First-principles data

| crystal | symmetry | theory | bulk modulus B_0 [GPa] |
|---|---|---|---|
| ZnAl2SiN4 | Pmc21 | r2SCAN | 213 |